Computed values

trigonal S7 Te1 W4 in P3m1, no. 156, scandium-on-tungsten substitution (Sc_W) (site 4 of 4), on 1 of 12 sublattice sites by PET-OMat-S+D3(BJ) (machine-learned potential) => energy of substitution -0.47 eV
tetragonal B1 S3 Sc1 in I4̄m2, no. 119, silicon-on-boron substitution (Si_B), on 1 of 5 sublattice sites by DFT (LDA) (remark: doubtful: it includes the strain energy of another functional's geometry) => energy of substitution -1.43 eV
rock-salt RbF in Fm-3m, K substituting for Rb, 1 in 16 by SevenNet-l3i5 (machine-learned potential) => energy of substitution -0.09 eV
monoclinic Ge1 N4 Si2 in P2₁/m, no. 11, sulfur-on-nitrogen substitution (S_N) (site 2 of 4), on 1 of 16 sublattice sites by RPBE (remark: doubtful: it includes the strain energy of another functional's geometry) => energy of substitution 4.13 eV
monoclinic Al1 Ga3 Sb4 in Pm, no. 6, indium-on-aluminum substitution (In_Al) (site 1 of 2), on 1 of 4 sublattice sites by MACE-MPA-0 (machine-learned potential) => energy of substitution 0.16 eV
InGa5N6 in P3m1, O substituting for N (site 1 of 6), 1 in 18 by SevenNet-0 (machine-learned potential) => energy of substitution -1.61 eV
orthorhombic Al4 Co1 Cu2 Ir1 in Cmm2, no. 35, nickel-on-cobalt substitution (Ni_Co), on 1 of 4 sublattice sites by DFT-r2SCAN => energy of substitution 0.09 eV
monoclinic Ge2 N4 Si1 in Pm, no. 6, oxygen-on-nitrogen substitution (O_N) (site 1 of 8), on 1 of 16 sublattice sites by PBE+D3(BJ) (remark: doubtful: it includes the strain energy of another functional's geometry) => energy of substitution -0.43 eV
Ba2TiSnO6 in Fm-3m, Ni substituting for Sn, 1 in 4 by DFT-PBE => energy of substitution 4.22 eV
trigonal Al1 In2 P2 Sb1 in P3m1, no. 156, tellurium-on-phosphorus substitution (Te_P) (next to 1 Al and 3 In), on 1 of 8 sublattice sites by DFT-PBE (remark: doubtful: it includes the strain energy of another functional's geometry) => energy of substitution 0.81 eV
W4MoSi10 in Fmmm, Ti substituting for W (site 1 of 2), 1 in 12 by DFT-r2SCAN (remark: doubtful: it includes the strain energy of another functional's geometry) => energy of substitution -0.19 eV
fluorite-type Al₂Cu, silver-on-copper substitution (Ag_Cu), on 1 of 8 sublattice sites by DFT-PBE (remark: doubtful: it includes the strain energy of another functional's geometry) => energy of substitution 0.56 eV